Relaxed structures from a DFT study of the step O-H* + O-HfCl3* → (O)2HfCl2* + HCl (earlier: HfCl4 binds at O-H and loses Cl as HCl) on amorphous HfO2 with 6.7 OH per nm²

They can include metastable forms, forms that only their symmetry keeps from distorting, and reference structures, such as a clean host or a free molecule. Many lattices were held, and may come from another functional. Learned potentials proposed many of the starting structures, and made any amorphous part.

A slab (3 Cl, 13 H, 29 Hf and 63 O atoms), relaxed in r2SCAN+rVV10 with the first 49 atoms held:
108
Lattice="11.0452 0 0 -0.3012 10.8186 0 0 0 25" pbc="T T F"
H 3.936 6.808 4.75
O 4.147 7.473 5.405
H 0.503 1.544 5.771
H 2.618 3.776 5.755
O 1.034 0.885 6.229
O 1.971 3.436 6.377
H 6.892 8.544 6.441
O 1.544 9.102 6.62
O 9.528 8.735 6.816
Hf 3.057 7.979 6.959
H 4.377 10.627 6.97
O 2.018 6.307 7.05
O 4.565 9.685 7.061
Hf -0.088 9.996 7.309
O 6.901 8.257 7.36
O 10.165 4.413 7.5
Hf 2.333 1.742 7.664
O 4.261 1.958 7.666
Hf 1.026 4.792 7.731
H 6.879 6.044 7.708
O 9.872 0.572 8.037
O 6.962 5.309 8.328
O 7.571 2.533 8.501
Hf 8.725 8.243 8.532
O 1.72 0.124 8.682
Hf 5.617 9.168 8.792
O 1.548 3.061 8.88
Hf 8.717 4.309 8.859
O 3.958 7.954 8.867
Hf 5.618 2.347 9.106
O 9.403 6.454 9.139
O 10.53 9.066 9.181
O 5.564 0.263 9.317
Hf 8.797 1.012 9.53
O 0.983 5.385 9.622
O 7.66 9.826 9.586
O 5.046 4.194 9.701
O 6.887 7.56 9.723
O 9.74 2.813 9.966
Hf 6.206 5.764 10.44
O 1.466 8.172 10.411
Hf 0.733 10.249 10.45
Hf -0.152 6.857 10.578
Hf 0.517 3.438 10.67
O 7.726 4.499 10.706
O 4.279 2.079 10.811
Hf 3.387 7.977 10.929
O 5.192 9.052 10.918
O 6.846 1.814 10.953
O 9.953 0.168 11.014
O 0.979 1.476 11.084
O 4.182 6.118 11.082
O 10.29 5.037 11.328
O 2.796 10.179 11.3
Hf 5.161 0.302 11.388
Hf 4.025 3.999 11.519
O 9.407 8.111 11.539
Hf 7.385 8.689 11.505
O 2.084 3.889 11.901
O 6.792 6.854 12.23
O 5.777 4.272 12.349
O 6.693 10.453 12.253
Hf 7.47 3.129 12.353
O 0.448 9.917 12.475
O 0.402 6.866 12.644
Hf 10.784 1.066 12.733
O 8.851 1.731 13.029
O -0.077 3.156 12.953
O 3.023 8.12 12.995
O 4.438 0.146 13.282
Hf 10.236 5.151 13.311
O 8.279 4.712 13.525
Hf 10.159 8.615 13.488
Hf 2.25 10.094 13.508
H 5.717 4.967 13.622
O 7.916 8.747 13.615
O 1.566 1.234 13.806
O 6.526 1.859 13.779
O 3.18 5.217 13.755
Hf 7.901 0.15 13.91
Hf 1.847 3.335 13.895
O 3.887 2.89 13.983
Hf 7.478 6.628 14.136
Hf 1.914 6.812 14.115
O 9.609 10.524 14.133
O 9.498 6.849 14.305
O 5.8 5.414 14.544
O 0.745 5.047 14.556
O 0.984 8.635 14.592
Hf 4.899 1.377 14.821
O 3.127 10.709 15.438
O 6.567 0.059 15.547
Hf 4.149 4.701 15.538
H 6.013 8.434 15.523
O 6.605 7.707 15.753
O 2.939 6.489 15.911
O 2.358 3.581 15.97
O 5.065 2.873 16.293
H 6.165 10.3 16.318
H 2.628 10.64 16.258
H 1.674 4.102 16.407
Cl 8.151 5.512 16.695
H 3.088 7.018 16.703
H 5.582 3.001 17.094
O 4.932 5.437 17.269
Hf 6.222 6.749 17.605
Cl 4.814 8.745 17.837
Cl 6.975 6.682 19.831

A slab (3 Cl, 13 H, 29 Hf and 63 O atoms), relaxed in rev-vdW-DF2 with the first 49 atoms held:
108
Lattice="11.0452 0 0 -0.3012 10.8186 0 0 0 25" pbc="T T F"
H 3.936 6.808 4.75
O 4.147 7.473 5.405
H 0.503 1.544 5.771
H 2.618 3.776 5.755
O 1.034 0.885 6.229
O 1.971 3.436 6.377
H 6.892 8.544 6.441
O 1.544 9.102 6.62
O 9.528 8.735 6.816
Hf 3.057 7.979 6.959
H 4.377 10.627 6.97
O 2.018 6.307 7.05
O 4.565 9.685 7.061
Hf -0.088 9.996 7.309
O 6.901 8.257 7.36
O 10.165 4.413 7.5
Hf 2.333 1.742 7.664
O 4.261 1.958 7.666
Hf 1.026 4.792 7.731
H 6.879 6.044 7.708
O 9.872 0.572 8.037
O 6.962 5.309 8.328
O 7.571 2.533 8.501
Hf 8.725 8.243 8.532
O 1.72 0.124 8.682
Hf 5.617 9.168 8.792
O 1.548 3.061 8.88
Hf 8.717 4.309 8.859
O 3.958 7.954 8.867
Hf 5.618 2.347 9.106
O 9.403 6.454 9.139
O 10.53 9.066 9.181
O 5.564 0.263 9.317
Hf 8.797 1.012 9.53
O 0.983 5.385 9.622
O 7.66 9.826 9.586
O 5.046 4.194 9.701
O 6.887 7.56 9.723
O 9.74 2.813 9.966
Hf 6.206 5.764 10.44
O 1.466 8.172 10.411
Hf 0.733 10.249 10.45
Hf -0.152 6.857 10.578
Hf 0.517 3.438 10.67
O 7.726 4.499 10.706
O 4.279 2.079 10.811
Hf 3.387 7.977 10.929
O 5.192 9.052 10.918
O 6.846 1.814 10.953
O 9.967 0.164 11.016
O 0.994 1.481 11.097
O 4.172 6.11 11.09
O 10.287 5.034 11.339
O 2.806 10.183 11.309
Hf 5.154 0.299 11.404
Hf 4.017 4 11.52
Hf 7.387 8.689 11.52
O 9.408 8.108 11.554
O 2.075 3.9 11.934
O 6.782 6.85 12.249
O 6.691 10.454 12.277
Hf 7.467 3.12 12.372
O 5.762 4.255 12.379
O 0.456 9.908 12.489
O 0.409 6.865 12.664
Hf 10.795 1.062 12.754
O 8.853 1.72 13.039
O -0.08 3.154 12.992
O 3.029 8.114 13.011
O 4.447 0.151 13.317
Hf 10.238 5.15 13.335
O 8.272 4.71 13.547
Hf 10.164 8.61 13.517
Hf 2.256 10.095 13.542
O 7.915 8.746 13.645
H 5.701 4.945 13.662
O 1.576 1.228 13.836
O 6.535 1.861 13.825
O 3.181 5.207 13.81
Hf 7.906 0.142 13.949
Hf 1.851 3.344 13.946
O 3.888 2.883 14.075
Hf 7.47 6.624 14.169
Hf 1.921 6.813 14.154
O 9.622 10.525 14.174
O 9.498 6.845 14.347
O 0.737 5.054 14.607
O 5.796 5.397 14.592
O 0.987 8.64 14.634
Hf 4.911 1.367 14.886
O 3.136 10.685 15.488
O 6.597 0.058 15.615
Hf 4.15 4.694 15.617
H 6.04 8.445 15.606
O 6.623 7.691 15.814
O 2.337 3.585 16.042
O 2.951 6.505 15.964
H 2.623 10.621 16.311
O 5.068 2.856 16.381
H 6.211 10.31 16.409
H 1.643 4.115 16.477
Cl 8.173 5.482 16.743
H 3.094 7.045 16.762
H 5.597 2.978 17.187
O 4.943 5.439 17.349
Hf 6.266 6.731 17.689
Cl 4.922 8.777 17.955
Cl 7.025 6.614 19.918

A slab (2 Cl, 12 H, 29 Hf and 63 O atoms), relaxed in r2SCAN+rVV10 with the first 49 atoms held:
106
Lattice="11.0452 0 0 -0.3012 10.8186 0 0 0 23" pbc="T T F"
H 3.936 6.808 4.75
O 4.146 7.474 5.405
H 0.503 1.544 5.771
H 2.618 3.776 5.756
O 1.034 0.885 6.229
O 1.971 3.436 6.377
H 6.892 8.544 6.441
O 1.544 9.102 6.62
O 9.528 8.735 6.816
O 2.018 6.307 7.05
Hf 3.057 7.979 6.959
H 4.377 10.627 6.97
O 4.565 9.685 7.062
Hf -0.088 9.996 7.308
O 6.901 8.256 7.36
O 10.165 4.413 7.5
Hf 2.333 1.742 7.664
O 4.261 1.958 7.666
Hf 1.026 4.792 7.731
H 6.879 6.044 7.708
O 9.872 0.572 8.037
O 6.962 5.309 8.328
O 7.57 2.533 8.501
Hf 8.725 8.243 8.532
O 1.72 0.124 8.682
Hf 5.617 9.168 8.792
O 1.548 3.061 8.88
Hf 8.717 4.309 8.859
O 3.958 7.954 8.867
Hf 5.618 2.347 9.106
O 9.403 6.454 9.14
O 10.53 9.066 9.181
O 5.564 0.263 9.317
Hf 8.797 1.012 9.53
O 0.983 5.385 9.622
O 7.66 9.826 9.586
O 5.046 4.194 9.701
O 6.887 7.56 9.723
O 9.74 2.813 9.966
Hf 6.206 5.764 10.44
O 1.466 8.172 10.411
Hf 0.732 10.249 10.45
Hf -0.152 6.857 10.578
Hf 0.517 3.438 10.67
O 7.726 4.499 10.706
O 4.279 2.08 10.811
Hf 3.387 7.977 10.929
O 5.192 9.052 10.918
O 6.846 1.814 10.953
O 9.941 0.188 11.014
O 0.975 1.497 11.099
O 4.18 6.115 11.096
O 2.761 10.183 11.296
Hf 5.201 0.312 11.394
O 10.303 5.035 11.357
Hf 4.046 3.984 11.514
O 9.406 8.098 11.509
Hf 7.394 8.685 11.487
O 2.101 3.949 11.982
O 6.784 6.844 12.182
O 6.724 10.455 12.209
Hf 7.412 3.149 12.387
O 5.727 4.254 12.445
O 0.4 9.913 12.449
Hf 10.748 1.072 12.739
O 0.394 6.874 12.671
O -0.074 3.155 13.01
O 3.001 8.085 12.965
O 8.823 1.747 13.062
Hf 10.221 5.157 13.345
O 4.152 10.769 13.275
Hf 10.122 8.59 13.481
Hf 2.184 10.073 13.467
O 8.246 4.711 13.555
O 7.95 8.762 13.577
O 6.459 1.779 13.726
O 1.542 1.205 13.813
H 4.814 7.977 13.842
Hf 7.907 0.109 13.896
Hf 1.837 3.295 13.948
O 3.882 2.739 13.971
O 3.282 5.298 14.044
Hf 7.359 6.648 14.105
O 9.615 10.528 14.133
Hf 1.911 6.828 14.162
O 9.426 6.827 14.302
O 5.517 7.937 14.515
O 0.771 5.065 14.588
O 0.926 8.655 14.559
Hf 4.897 1.166 14.796
O 6.032 5.542 15.197
Hf 4.438 4.334 15.393
O 3.016 10.63 15.443
O 6.6 0.014 15.536
O 3.046 7.603 15.785
O 2.466 3.413 15.956
H 2.804 8.524 15.969
H 2.692 0.044 16.139
H 6.219 10.091 16.157
O 5.206 2.576 16.333
Hf 5.028 7.15 16.369
H 1.973 3.958 16.577
Cl 7.548 7.581 16.631
O 4.167 5.504 16.948
H 5.804 2.562 17.083
Cl 4.823 8.948 17.976

A slab (2 Cl, 12 H, 29 Hf and 63 O atoms), relaxed in rev-vdW-DF2 with the first 49 atoms held:
106
Lattice="11.0452 0 0 -0.3012 10.8186 0 0 0 23" pbc="T T F"
H 3.936 6.808 4.75
O 4.146 7.474 5.405
H 0.503 1.544 5.771
H 2.618 3.776 5.756
O 1.034 0.885 6.229
O 1.971 3.436 6.377
H 6.892 8.544 6.441
O 1.544 9.102 6.62
O 9.528 8.735 6.816
O 2.018 6.307 7.05
Hf 3.057 7.979 6.959
H 4.377 10.627 6.97
O 4.565 9.685 7.062
Hf -0.088 9.996 7.308
O 6.901 8.256 7.36
O 10.165 4.413 7.5
Hf 2.333 1.742 7.664
O 4.261 1.958 7.666
Hf 1.026 4.792 7.731
H 6.879 6.044 7.708
O 9.872 0.572 8.037
O 6.962 5.309 8.328
O 7.57 2.533 8.501
Hf 8.725 8.243 8.532
O 1.72 0.124 8.682
Hf 5.617 9.168 8.792
O 1.548 3.061 8.88
Hf 8.717 4.309 8.859
O 3.958 7.954 8.867
Hf 5.618 2.347 9.106
O 9.403 6.454 9.14
O 10.53 9.066 9.181
O 5.564 0.263 9.317
Hf 8.797 1.012 9.53
O 0.983 5.385 9.622
O 7.66 9.826 9.586
O 5.046 4.194 9.701
O 6.887 7.56 9.723
O 9.74 2.813 9.966
Hf 6.206 5.764 10.44
O 1.466 8.172 10.411
Hf 0.732 10.249 10.45
Hf -0.152 6.857 10.578
Hf 0.517 3.438 10.67
O 7.726 4.499 10.706
O 4.279 2.08 10.811
Hf 3.387 7.977 10.929
O 5.192 9.052 10.918
O 6.846 1.814 10.953
O 9.956 0.185 11.016
O 0.99 1.503 11.112
O 4.168 6.108 11.1
O 2.772 10.185 11.308
Hf 5.194 0.309 11.409
O 10.3 5.033 11.369
Hf 4.037 3.987 11.516
O 9.407 8.097 11.523
Hf 7.396 8.683 11.503
O 2.094 3.962 12.019
O 6.772 6.841 12.202
O 6.723 10.457 12.23
Hf 7.405 3.144 12.406
O 5.713 4.246 12.463
O 0.407 9.905 12.463
O 0.4 6.872 12.693
Hf 10.758 1.071 12.762
O 3.012 8.074 12.988
O 8.825 1.741 13.072
O -0.077 3.154 13.056
O 4.161 10.768 13.311
Hf 10.22 5.156 13.37
Hf 10.124 8.584 13.508
Hf 2.187 10.075 13.498
O 8.235 4.71 13.579
O 7.946 8.76 13.606
O 1.553 1.203 13.841
O 6.463 1.781 13.766
Hf 7.911 0.103 13.932
H 4.792 7.968 13.882
Hf 1.84 3.31 14.003
O 3.88 2.732 14.063
O 3.276 5.282 14.127
Hf 7.345 6.642 14.142
Hf 1.914 6.832 14.206
O 9.626 10.529 14.172
O 9.421 6.825 14.343
O 0.757 5.075 14.643
O 5.51 7.932 14.558
O 0.925 8.661 14.598
Hf 4.905 1.159 14.853
O 6.025 5.53 15.261
Hf 4.423 4.328 15.509
O 3.014 10.615 15.497
O 6.628 0.018 15.599
O 3.046 7.622 15.842
O 2.43 3.407 16.041
H 2.819 8.564 16.003
H 2.673 0.057 16.183
H 6.257 10.098 16.243
O 5.205 2.555 16.425
Hf 5.033 7.164 16.437
H 1.911 3.954 16.657
Cl 7.562 7.581 16.672
O 4.163 5.523 17.054
H 5.824 2.524 17.171
Cl 4.864 8.962 18.056

A slab (2 Cl, 12 H, 29 Hf and 63 O atoms), relaxed in PBEsol with the first 49 atoms held:
106
Lattice="11.0452 0 0 -0.3012 10.8186 0 0 0 23" pbc="T T F"
H 3.936 6.808 4.75
O 4.146 7.474 5.405
H 0.503 1.544 5.771
H 2.618 3.776 5.756
O 1.034 0.885 6.229
O 1.971 3.436 6.377
H 6.892 8.544 6.441
O 1.544 9.102 6.62
O 9.528 8.735 6.816
O 2.018 6.307 7.05
Hf 3.057 7.979 6.959
H 4.377 10.627 6.97
O 4.565 9.685 7.062
Hf -0.088 9.996 7.308
O 6.901 8.256 7.36
O 10.165 4.413 7.5
Hf 2.333 1.742 7.664
O 4.261 1.958 7.666
Hf 1.026 4.792 7.731
H 6.879 6.044 7.708
O 9.872 0.572 8.037
O 6.962 5.309 8.328
O 7.57 2.533 8.501
Hf 8.725 8.243 8.532
O 1.72 0.124 8.682
Hf 5.617 9.168 8.792
O 1.548 3.061 8.88
Hf 8.717 4.309 8.859
O 3.958 7.954 8.867
Hf 5.618 2.347 9.106
O 9.403 6.454 9.14
O 10.53 9.066 9.181
O 5.564 0.263 9.317
Hf 8.797 1.012 9.53
O 0.983 5.385 9.622
O 7.66 9.826 9.586
O 5.046 4.194 9.701
O 6.887 7.56 9.723
O 9.74 2.813 9.966
Hf 6.206 5.764 10.44
O 1.466 8.172 10.411
Hf 0.732 10.249 10.45
Hf -0.152 6.857 10.578
Hf 0.517 3.438 10.67
O 7.726 4.499 10.706
O 4.279 2.08 10.811
Hf 3.387 7.977 10.929
O 5.192 9.052 10.918
O 6.846 1.814 10.953
O 9.948 0.195 11.008
O 0.975 1.499 11.096
O 4.184 6.112 11.094
O 2.754 10.173 11.302
Hf 5.214 0.317 11.395
O 10.305 5.036 11.355
Hf 4.051 3.983 11.513
O 9.407 8.101 11.509
Hf 7.396 8.681 11.487
O 2.105 3.949 11.981
O 6.787 6.839 12.179
O 6.728 10.454 12.206
Hf 7.415 3.15 12.385
O 0.392 9.917 12.449
O 5.729 4.248 12.451
Hf 10.748 1.074 12.74
O 0.39 6.877 12.674
O -0.076 3.158 13.009
O 3.01 8.072 12.969
O 8.82 1.748 13.075
Hf 10.222 5.165 13.344
O 4.145 10.769 13.267
Hf 10.114 8.588 13.475
Hf 2.176 10.075 13.459
O 8.244 4.716 13.555
O 7.945 8.758 13.579
O 6.452 1.771 13.715
O 1.542 1.206 13.813
H 4.784 7.943 13.829
Hf 7.903 0.103 13.9
Hf 1.835 3.307 13.948
O 3.874 2.738 13.988
O 3.266 5.286 14.055
Hf 7.354 6.638 14.108
O 9.611 10.525 14.132
Hf 1.908 6.836 14.174
O 9.423 6.829 14.306
O 5.511 7.911 14.498
O 0.765 5.071 14.594
O 0.926 8.66 14.552
Hf 4.894 1.164 14.79
O 6.024 5.529 15.211
Hf 4.418 4.331 15.418
O 3.019 10.598 15.438
O 6.596 0.022 15.539
O 3.06 7.635 15.78
H 2.879 8.599 15.89
O 2.445 3.419 15.965
H 2.68 0.033 16.129
H 6.188 10.099 16.18
O 5.18 2.565 16.343
Hf 5.033 7.146 16.357
H 1.939 3.99 16.57
Cl 7.549 7.555 16.61
O 4.137 5.519 16.954
H 5.787 2.542 17.099
Cl 4.903 8.968 17.944
